Simulation summary

| formula | system | method | remark | result |
|---|---|---|---|---|
| Sc/F co-substituted rutile TiO2 (1 Ti-site Sc and 1 O-site F per 8 f.u.) | energetically preferred among the configurations studied, no residual stress, space group No. 44 (Imm2), a ≤ b (ideal rutile host axes), monodomain at 0 K with strain held fixed | DFT (PBEsol) | the same calculation in r2SCAN+rVV10 missed its lab check; undoped rutile TiO2 comes out much too soft | lowest principal value of the static dielectric constant κ 75.8; middle principal value of the diagonalised static permittivity tensor 105; max. principal static k-value 161 |
| perovskite SrTiO3 | (110) film at +0.5% biaxial strain, space group P1, pseudocubic axes a ≤ b, single domain at 0 K and fixed strain | r2SCAN+rVV10 with PBEsol's Born charges and ε∞ | this method missed its lab check; a very soft mode makes the permittivity uncertain normal to the film; functionals disagree over twofold along one direction; functionals disagree on how polar it is; the cell is polar, so this may be a frozen ferroelectric's response; its symmetry isn't settled; omits the quantum motion that keeps real SrTiO3 non-polar | lowest principal value of the static dielectric constant κ 136; middle principal value of the diagonalised static permittivity tensor 570; max. principal static k-value 740 |
| perovskite SrTiO3 with 4 Sr replaced by Ba in a supercell of 8 formula units | one quasi-random cell, (111) film at +2% biaxial strain, space group Cc, pseudocubic axes a ≤ b ≤ c, single domain at 0 K and fixed strain | DFT (PBEsol) | the same calculation in r2SCAN+rVV10 missed its lab check; for one orientation of the dopants; the cell is polar, so this may be a frozen ferroelectric's response; omits the quantum motion that keeps real SrTiO3 non-polar | lowest principal value of the static dielectric constant κ 35.6; middle principal value of the diagonalised static permittivity tensor 60.6; max. principal static k-value 88.9 |
| rutile-type TiO2 with 1 Al and 1 V substituted on the Ti sublattice per 16-formula-unit cell | clamped single-domain crystal at 0 K, lowest-energy atomic arrangement found, optimized at zero stress, space group Cm, referred to ideal rutile axes a ≤ b | r2SCAN+rVV10 with PBEsol's Born charges and ε∞ | this method missed its lab check; the cell is polar, so this may be a frozen ferroelectric's response; undoped rutile TiO2 comes out much too soft | lowest principal value of the static dielectric constant κ 116; middle principal value of the diagonalised static permittivity tensor 160; max. principal static k-value 189 |
| a (110) superlattice of rutile TiO2 and SnO2 | 1 and 1 cation planes in turn, stress-free, space group Pm, the ideal rutile cell's axes a ≤ b, single domain at 0 K and fixed strain | DFT-LDA | the same calculation in r2SCAN+rVV10 missed its lab check; the cell is polar, so this may be a frozen ferroelectric's response; undoped rutile TiO2 comes out much too soft | lowest principal value of the static dielectric constant κ 19.7; middle principal value of the diagonalised static permittivity tensor 23.7; max. principal static k-value 121 |
| Al-doped anatase TiO2 with 2 Al substituting for Ti and 1 oxygen vacancy per 8 formula units | lowest arrangement found, (001) film at 0% biaxial strain, space group P-1, the ideal anatase cell's axes a ≤ b, single domain at 0 K and fixed strain | DFT-LDA | the same calculation in r2SCAN+rVV10 missed its lab check; the anatase cell is partly reconstructed; its symmetry isn't settled | lowest principal value of the static dielectric constant κ 14.9; middle principal value of the diagonalised static permittivity tensor 19.2; max. principal static k-value 21.9 |
| CaTiO3 with the perovskite structure | (110) film at +2% biaxial strain, space group Pna21, pseudocubic axes a ≤ b, single domain at 0 K and fixed strain | r2SCAN+rVV10 with PBEsol's Born charges and ε∞ | this method missed its lab check; the cell is polar, so this may be a frozen ferroelectric's response; r2SCAN+rVV10 overestimates undoped CaTiO3's permittivity | lowest principal value of the static dielectric constant κ 72.9; middle principal value of the diagonalised static permittivity tensor 218; max. principal static k-value 250 |
| perovskite SrTiO3 | (110) film clamped to the lattice of LaNiO3, space group Imm2, pseudocubic axes a ≤ b, single domain at 0 K and fixed strain | r2SCAN+rVV10 with PBEsol's Born charges and ε∞ | this method missed its lab check; a very soft mode makes the permittivity uncertain normal to the film; functionals disagree over twofold along one direction; functionals disagree on whether it's polar; the cell is polar, so this may be a frozen ferroelectric's response; omits the quantum motion that keeps real SrTiO3 non-polar | lowest principal value of the static dielectric constant κ 97.6; middle principal value of the diagonalised static permittivity tensor 417; max. principal static k-value 1400 |
| rutile TiO2 with 1 Ti replaced by Sn in a supercell of 8 formula units | (110) film at +2% biaxial strain, space group Cm, the ideal rutile cell's axes a ≤ b, single domain at 0 K and fixed strain | r2SCAN+rVV10 with PBEsol's Born charges and ε∞ | this method missed its lab check; the cell is polar, so this may be a frozen ferroelectric's response; undoped rutile TiO2 comes out much too soft | lowest principal value of the static dielectric constant κ 93.5; middle principal value of the diagonalised static permittivity tensor 135; max. principal static k-value 490 |
| rutile TiO2 with 1 Sc for Ti and 1 V for Ti in 8 formula units | lowest arrangement found, stress-free, space group P1, the ideal rutile cell's axes a ≤ b, single domain at 0 K and fixed strain | r2SCAN+rVV10 with PBEsol's Born charges and ε∞ | this method missed its lab check; the cell is polar, so this may be a frozen ferroelectric's response; undoped rutile TiO2 comes out much too soft | lowest principal value of the static dielectric constant κ 51.6; middle principal value of the diagonalised static permittivity tensor 61.9; max. principal static k-value 74.5 |
| TiO2 crystallized in the anatase phase | (112)-oriented film under +0.5% biaxial strain, space group C2/c, axes of the ideal anatase cell with a ≤ b, single domain, 0 K, constant strain | DFT (PBEsol) | the same calculation in r2SCAN+rVV10 missed its lab check | lowest principal value of the static dielectric constant κ 29.9; middle principal value of the diagonalised static permittivity tensor 63.6; max. principal static k-value 66.2 |
| TiO2:W (rutile, 2 W_Ti and 1 V_Ti in 8 formula units) | lowest arrangement found, stress-free, space group C2/m, the ideal rutile cell's axes a ≤ b, single domain at 0 K and fixed strain | r2SCAN+rVV10 with PBEsol's Born charges and ε∞ | this method missed its lab check; a very soft mode makes the permittivity uncertain along one axis; its symmetry isn't settled; undoped rutile TiO2 comes out much too soft | lowest principal value of the static dielectric constant κ 41.6; middle principal value of the diagonalised static permittivity tensor 83.3; lower bound on the highest principal static permittivity 100 |
| TiO2:La,Ta (rutile, 1 La_Ti + 1 Ta_Ti in 16 f.u.) | stress-free P1 phase, most stable arrangement tested, ideal rutile frame with a ≤ b, single-domain state at fixed strain and 0 K | DFT-LDA | the same calculation in r2SCAN+rVV10 missed its lab check; the rutile cell is partly reconstructed; the rutile cell can't hold a distortion that may lower it; the cell is polar, so this may be a frozen ferroelectric's response; undoped rutile TiO2 comes out much too soft | lowest principal value of the static dielectric constant κ 66.6; middle principal value of the diagonalised static permittivity tensor 134; max. principal static k-value 192 |
| perovskite BaTiO3 with 1 Ca for Ba in 8 formula units | stress-free, space group Cm, pseudocubic axes a ≤ b ≤ c, single domain at 0 K and fixed strain | DFT (PBEsol) | the same calculation in r2SCAN+rVV10 missed its lab check; functionals disagree over twofold along one direction; functionals give different space groups; the cell is polar, so this may be a frozen ferroelectric's response | lowest principal value of the static dielectric constant κ 32.4; middle principal value of the diagonalised static permittivity tensor 108; max. principal static k-value 141 |
| perovskite SrTiO3 with 3 Sr replaced by Ba in a supercell of 4 formula units | lowest arrangement found, (001) film at +1% biaxial strain, space group Pmm2, pseudocubic axes a ≤ b, single domain at 0 K and fixed strain | DFT-LDA | the same calculation in r2SCAN+rVV10 missed its lab check; for one orientation of the dopants; the cell is polar, so this may be a frozen ferroelectric's response; omits the quantum motion that keeps real SrTiO3 non-polar | lowest principal value of the static dielectric constant κ 43.7; middle principal value of the diagonalised static permittivity tensor 80.1; max. principal static k-value 230 |
| LaAlO3 with the perovskite structure | (001) film at +3% biaxial strain, space group Imma, pseudocubic axes a ≤ b, single domain at 0 K and fixed strain | DFT (PBEsol) | not checked against measurements | lowest principal value of the static dielectric constant κ 24.3; middle principal value of the diagonalised static permittivity tensor 30.5; max. principal static k-value 44.5 |
| TiO2:La (rutile, 2 La_Ti + 1 V_O in 8 f.u.) | most stable ordering in the search, (110) layer under +2% equibiaxial strain, P1 phase, a ≤ b along the ideal rutile axes, evaluated for one domain at constant strain and 0 K | DFT-LDA | the same calculation in r2SCAN+rVV10 missed its lab check; the rutile cell is partly reconstructed; for one orientation of the dopants; undoped rutile TiO2 comes out much too soft | lowest principal value of the static dielectric constant κ 13.4; middle principal value of the diagonalised static permittivity tensor 24.4; max. principal static k-value 40.9 |
| rs-MgO (16-f.u. supercell, 1 Mg replaced with Be) | (001) film at -1% biaxial strain, space group Cm, pseudocubic axes a ≤ b, single domain at 0 K and fixed strain | DFT-LDA | the same calculation in r2SCAN+rVV10 missed its lab check; r2SCAN+rVV10 misses the rise in permittivity seen in real (Be,Mg)O films | lowest principal value of the static dielectric constant κ 9.20; middle principal value of the diagonalised static permittivity tensor 9.78; max. principal static k-value 11.0 |
| a (100) superlattice of rutile TiO2 and SnO2 | 3 and 1 cation planes in turn, stress-free, space group P2/m, the ideal rutile cell's axes, single domain at 0 K and fixed strain | DFT-LDA | the same calculation in r2SCAN+rVV10 missed its lab check; functionals disagree on whether it's polar; undoped rutile TiO2 comes out much too soft | lowest principal value of the static dielectric constant κ 40.0; middle principal value of the diagonalised static permittivity tensor 64.8; max. principal static k-value 1980 |
| rutile TiO2 with 1 Ga_Ti and 1 H_i per 8-f.u. cell | stress-free P1 phase, most stable arrangement tested, ideal rutile frame with a ≤ b, single-domain state at fixed strain and 0 K | r2SCAN+rVV10 with PBEsol's Born charges and ε∞ | this method missed its lab check; the cell is polar, so this may be a frozen ferroelectric's response; undoped rutile TiO2 comes out much too soft | lowest principal value of the static dielectric constant κ 80.7; middle principal value of the diagonalised static permittivity tensor 137; max. principal static k-value 178 |
| perovskite SrTiO3 with 1 Zr for Ti in 4 formula units | (110) film at -2% biaxial strain, space group P1, pseudocubic axes a ≤ b, single domain at 0 K and fixed strain | r2SCAN+rVV10 with PBEsol's Born charges and ε∞ | this method missed its lab check; for one orientation of the dopants; the cell is polar, so this may be a frozen ferroelectric's response; omits the quantum motion that keeps real SrTiO3 non-polar | lowest principal value of the static dielectric constant κ 64.6; middle principal value of the diagonalised static permittivity tensor 94.6; max. principal static k-value 249 |
| rutile TiO2 with 1 Mg for Ti and 1 O vacancy in 8 formula units | lowest arrangement found, (001) film at -2% biaxial strain, space group Cm, the ideal rutile cell's axes a ≤ b, single domain at 0 K and fixed strain | DFT-LDA | the same calculation in r2SCAN+rVV10 missed its lab check; the cell is polar, so this may be a frozen ferroelectric's response; undoped rutile TiO2 comes out much too soft | lowest principal value of the static dielectric constant κ 54.5; middle principal value of the diagonalised static permittivity tensor 66.6; max. principal static k-value 76.1 |